Calculated properties

| formula | symmetry | case | functional | remark | principal ⁷³Ge hyperfine value (smallest in size) [MHz] | principal ⁷³Ge hyperfine value (middle in size) [MHz] | principal ⁷³Ge hyperfine value (largest in size) [MHz] |
|---|---|---|---|---|---|---|---|
| germanium-I | - | substitutional cadmium dopant (Cd_Ge), at the measured lattice, charge -1, spin 1/2, about Cs symmetry, nucleus: Ge with 3 Ge at 2.41 to 2.45 Å and 1 Cd at 2.52 Å, 4.12 Å from the atom with the most spin, mean of 2 alike | DFT-HSE06 | probably depends on the cell's size; sensitive to the k-mesh; the isotropic part lacks core polarization | -3.06 | -3.38 | -10.5 |
| rutile germanium dioxide | P4_2/mnm | defect pair of a vacancy on the oxygen sublattice and aluminum incorporated on the germanium sublattice (V_O–Al_Ge), charge 0, spin 1/2, about C2v symmetry, nucleus: Ge with 6 O at 1.86 to 1.93 Å, 3.41 Å from the atom with the most spin | DFT-HSE06 | this charge is never the stable one; the isotropic part lacks core polarization | -35.4 | -35.5 | -40.0 |